Calculated properties

crystal & symmetry & case & method & remark & specific surface energy [J m-2] \\
\hline
(10-11)-oriented Mg$_{2}$SbN surface & P6$_{3}$/mmc & - & r2SCAN & - & 0.98 \\
rhenium sulfide selenide (ReSeS) & P-1 & (01-1)-oriented surface & r²SCAN+rVV10 & - & 0.65 \\
(111)-oriented Li$_{2}$CuSb surface & F-43m & - & r2SCAN & - & 0.56 \\
La2Bi2Ti3O12 & Aea2 & (171) surface & r2SCAN & - & 1.07 \\
BaPbF6 & R-3 & (10-10) surface & r2SCAN & - & 0.34 \\
RuGa2Al & P42/mnm & (111) surface & r2SCAN & - & 1.45 \\
(110)-oriented Rh$_{2}$PdIn$_{3}$Ge$_{4}$ surface & I4/mmm & - & r2SCAN & - & 1.00 \\
(101)-oriented La$_{2}$Si$_{2}$P$_{5}$H surface & P2$_{1}$ & - & r2SCAN & - & 0.68 \\
Rb2BrCl5 & R-3m & (10-17) surface & r²SCAN+rVV10 & - & 0.27 \\
Ta2W3Si10 & C2/m & (041) surface & r2SCAN & - & 1.94 \\
In4Al15BAs20 & P1 & (001) surface & r²SCAN+rVV10 & - & 0.80 \\
(110)-oriented Zn$_{2}$GaPN$_{4}$ surface & I-4 & - & r2SCAN & may be polar & 2.28 \\